Q: What does one-shot HSE06 on r²SCAN+rVV10 orbitals and geometries give for a freestanding ZrO2 membrane with (111) faces and 5 cation layers, derived from the polar oIII polymorph (Pca2_1) (polarization along c, H2O adsorbed on both sides, 1 per side per 46 Å² surface cell) (remark: not checked against measurements; includes the effect of the field from its faces' net charge; it may have no barrier to the lower form; only metastable)?
A: The slab energy in excess of the bulk crystal and free H2O at 0 K, divided by the total area of both surfaces is 0.749 J/m^2 and the relative energy (references: bulk monoclinic P21/c and free H2O, 0 K) is 276.3 meV per cation.

Q: What does r²SCAN give for the Te–O complex (Te_Si–O_i) in elemental silicon (charge +2, C1 but nearly Cs symmetry, local vibrational mode: the 2nd highest of 2, mostly of atoms other than the defect's O)?
A: The ν_harm(¹⁸O) − ν_harm(¹⁶O) for isotopic substitution of the defect O is -1.4 cm⁻¹.

Task: estimate the transition-state theory on CCSD(T)//PBE0-D3(BJ) result for the gas-phase reaction Ir(C5Me5)(CO)2 + H2 → IrH(CO)2 + C5Me5H (remark: not checked against measurements; the saddle lies below the separated products; oxidative addition wasn't searched).
Answer: lg(k′/s⁻¹) at 200 °C and 100 Pa coreactant partial pressure, pseudo-first-order -13.9, lg(k′/s⁻¹) at 300 °C and 100 Pa coreactant partial pressure, pseudo-first-order -10.8 and lg(k′/s⁻¹) at 400 °C and 100 Pa coreactant partial pressure, pseudo-first-order -8.6

Task: estimate the r²SCAN+rVV10 result for the etch step (*N)2(*NH)Si(OH) + HF(g) + H2O(g) → (*N)2SiF(OH)···*NH2 + H2O(g) (HF adding across the Si-N back bond (to *NH), with H2O as the proton's relay) on (0001) face of beta-Si3N4 carrying 6.0 NH2 and 6.0 NH groups per square nanometer (supercell cross-section 1.50 nm²).
Answer: dipole moment change Δμ_z per cell (z pointing out of the surface, after minus before the step, any volatile product removed) -0.13 e Å

Q: What does r²SCAN give for a Ga atom (bonded to 4 O; 3.82 Å from the defect) at an O vacancy (charge +2; the missing O was bonded to 2 In, 1 Ga and 1 Zn; nearest metals Ga at 2.0 Å, In at 2.1 Å, In at 2.5 Å, Zn at 2.6 Å and Zn at 3.2 Å) in amorphous In-Ga-Zn oxide (In:Ga:Zn = 4:2:3) (remark: such values missed their lab check; a learned potential made the glass)?
A: The ⁷¹Ga quadrupolar coupling constant C_Q is 17.9 MHz and the quadrupole asymmetry parameter η is 0.46.

Task: estimate the RPBE//r²SCAN+rVV10 result for the reaction O-Hf(NEt2)3* + NH3 → O-Hf(NH2)(NEt2)2* + HNEt2 (co-reactant's ligand exchange; following O-H* + Hf(NEt2)4 → O-Hf(NEt2)3* + HNEt2; the grafted Hf is bonded to one O and one OH of the surface) on hydroxylated (101) surface of α-cristobalite SiO2, 4.9 OH nm⁻², all single silanols (periodic surface cell, 1.63 nm²) (remark: r2SCAN+rVV10 missed its lab check on barriers; a higher saddle may lie on the way; a lower path may exist).
Answer: barrier height referenced to the adsorbed state 1.07 eV, energy of the transition state above the separated reactants 0.96 eV and reverse reaction barrier relative to the adsorbed product state 0.41 eV

Q: What does r²SCAN-D4//ωB97X-D3(BJ) give for the gas-phase dissociative electron attachment e⁻ + SiCl2(NEt2) → SiCl2⁻ + NEt2 (remark: not checked against measurements)?
A: The 0 K thermochemical limit for the reaction is 0.96 eV.

Task: estimate the B2GP-PLYP-D3(BJ)//ωB97X-D3(BJ) result for gaseous Ti(OiPr)4 (name: tetraisopropoxotitanium (TTIP)) (remark: not checked against measurements).
Answer: IP_vert 9.16 eV, adiabatic ionization potential 8.46 eV, AEA 0.24 eV and vertical electron detachment energy of the anion 1.00 eV

Q: What does ωB97M-V//ωB97X-D3(BJ) give for gaseous Cu(O2CH) (name: (formato)copper)?
A: The oxygen 2p content of the orbital vacated by vertical electron removal is 51 %, the copper 3d content of the orbital vacated by vertical electron removal is 46 % and the rms radius of the hole orbital for vertical ionization is 1.5 Å.

Q: What does ωB97X-D3(BJ) give for gaseous MnCl(CO)⁻ (quartet, anion of: carbonylchloromanganese) (remark: the ion may have a lower form)?
A: The energy of zero-point vibrations is 0.223 eV, the smallest harmonic wavenumber is 76 cm⁻¹ and the largest harmonic wavenumber is 1797 cm⁻¹.

Q: What does PBE0-D3(BJ)//ωB97X-D3(BJ) give for e + IrCl(OH) → OH + IrCl+ + 2e (dissociative ionization, gas phase) (remark: not checked against measurements)?
A: The 0 K thermochemical limit for the reaction is 12.77 eV.

Task: estimate the r²SCAN+rVV10 result for TiCl4 adsorbed on a full inhibitor layer of bis(dimethylamino)dimethylsilane (bound by SiMe2(NMe2)2 + H* → SiC4H12N* + C2H7N; 2.0 per nm²), less one molecule per cell, on a-TiO2 (4.1 OH/nm²) (simulation cell cross-section 1.46 nm²) (remark: one patch of a glass that a learned potential made).
Answer: shortest distance from the molecule's Cl to the surface's H 2.34 Å, shortest distance from the molecule's Cl to the surface's Ti 2.48 Å, shortest distance from the molecule's Ti to the surface's O 1.86 Å, Ti height of the precursor above the pristine layer's top heavy atom -0.9 Å and net charge of the adsorbed molecule by Bader charge analysis -0.12 e

Task: estimate the r²SCAN result for Re on a lattice site in cubic diamond (carbon) (lowest-energy structure taken separately for each charge).
Answer: relaxation volume ΔV_rel of the -1 charge state, Fermi energy at the valence band edge 15.0 Å^3, relaxation volume at charge -1, Fermi level at the bottom of the conduction band 14.2 Å^3, change in formation energy per unit tensile biaxial strain in the (001) plane for charge state -1 with the Fermi level at the valence band maximum -752 meV/% and formation energy strain slope, uniaxial tension ∥ [110], q = -1, E_F − E_VBM = 0 -371 meV/%

Q: What does HSE06 on r²SCAN geometries give for an O atom (neighbours Zn at 1.92 Å (which has 4 O), Zn at 1.96 Å (5 O), Zn at 1.97 Å (4 O), Ga at 2.21 Å (4 O); 2.95 Å from the defect) at an O vacancy (charge +1; the missing O was bonded to 1 Ga and 2 Zn; nearest metals Ga at 1.7 Å, Zn at 1.9 Å, Zn at 2.3 Å, Ga at 3.0 Å and Ga at 3.5 Å) in amorphous Ga-Zn oxide (Ga:Zn = 1:2) (remark: a learned potential made the glass; this form is never the stable one in HSE06)?
A: The s-orbital spin population in the atom's PAW sphere is 0.006 electrons and the on-site p spin magnetisation within the PAW radius is 0.052 electrons.

Q: What does optB88-vdW//PBE0-D3(BJ) give for the gas-phase reaction Al(CH3)BrCl → AlCl + CH3Br (remark: not checked against measurements)?
A: The Δ_rH(298 K) is 260.7 kJ/mol.

Task: estimate the r²SCAN ΔSCF result for N on O's site next to interstitial H in wurtzite ZnO (space group P63mc) (charge 0, atom: O with 4 Zn at 1.97 to 1.99 Å, 2.8 Å from the defect) (remark: such values missed their lab check).
Answer: ΔE_B(O 1s) relative to the perfect crystal -0.08 eV, initial-state term of ΔE_B(O 1s) (defective minus perfect crystal) -0.08 eV and ΔE_B(O 1s) due to final-state effects (vs. the pristine host) 0.00 eV

Task: estimate the HISS result for a near-interface Ge dangling bond with three Ge back-bonds at GeO2/Ge(001) (1.5 Å into the Ge from interface 2, total charge 0, reaction: Ge• + HF → Ge-F + H) (remark: one path at one site in one model; the released atom ends up bonded, not free; the reactants have a lower arrangement; not checked against measurements).
Answer: reaction energy 0.50 eV

Task: estimate the B2GP-PLYP-D3(BJ)//ωB97X-D3(BJ) result for the gas-phase dissociative electron attachment e⁻ + Si(O)HBr → SiHBr⁻ + O (remark: not checked against measurements).
Answer: 0 K thermochemical limit for the reaction 4.76 eV

Task: estimate the optB88-vdW//rev-vdW-DF2 result for CH3C(CH)O(a) → CH3CO(a) + CH(a) on the iridium (111) surface (remark: the same calculation in rev-vdW-DF2 missed its lab check).
Answer: activation energy (E_a) relative to the adsorbed reactant state 0.69 eV

Q: What does r²SCAN+rVV10 give for isolated Bi atom on free-standing monolayer h-BN with a 55-77 Stone-Wales defect (where the adatom comes to rest after approaching the upper face) (remark: this method missed its lab check; the atom heals the defect)?
A: The z − z_mid, with z_mid the mid-plane of the sheet is 3.53 Å.

Task: estimate the scalar-relativistic ωB97M-V result for an isolated pair of neutral Se and Ir atoms (lowest electronic state found, classical scattering by the repulsive part of the potential, by centre-of-mass energy) (remark: not checked against measurements).
Answer: momentum transfer cross-section σ_mt at a collision energy of 100 eV 4.73 Å², momentum transfer cross-section σ_mt at a collision energy of 300 eV 3.14 Å², momentum transfer cross-section σ_mt at a collision energy of 1000 eV 1.78 Å² and momentum transfer cross-section σ_mt at a collision energy of 3000 eV 0.991 Å²

Q: What does PBE0-D3(BJ)//ωB97X-D3(BJ) give for the gas-phase dissociative ionization e⁻ + BH3(CO) → BH3 + CO⁺ + 2 e⁻ (remark: not checked against measurements)?
A: The 0 K thermochemical limit for the reaction is 15.40 eV.

Q: What does ωB97X-D3(BJ) give for gaseous CoF (name: cobalt monofluoride) (remark: a ground state's spin is unsure)?
A: The R_Co–F is 1.761 Å.

Task: estimate the r²SCAN on r²SCAN+rVV10 geometries result for a Mo atom (in ClMoO2; bonded to 2 O and Cl, and to 2 O of the surface) of reacted MoO2Cl2 (split into ClMoO2 (on Hf and O) and Cl (on Hf)) on bare m-HfO2(001) surface (surface coverage 0.95 nm⁻²) (remark: the surface is metastable, as it has a lower form; other products may be lower; less sure, as electrons probably drifted into a level that the hole pulls down).
Answer: atoms-in-molecules (AIM) charge on Mo with the core vacancy present and its charge counted 2.41 e and extra electrons in the adsorbate's Bader volumes with the core hole relative to the ground state (overestimate of charge transfer) 0.65